Pd2AgH2 (P-3m1) by anisotropic Eliashberg theory in PBEsol -> Tc obtained by solving the anisotropic Eliashberg equations 0.2 K
CaCuH3 (Pm-3m) by anisotropic Eliashberg theory in PBEsol -> Tc obtained by solving the anisotropic Eliashberg equations 0.0 K
SrPd2Cd2 (I4/mmm) by anisotropic Eliashberg theory in PBEsol -> Tc obtained by solving the anisotropic Eliashberg equations 0.0 K
NaRa (Pm-3m) by anisotropic Eliashberg theory in PBEsol -> Tc obtained by solving the anisotropic Eliashberg equations 0.0 K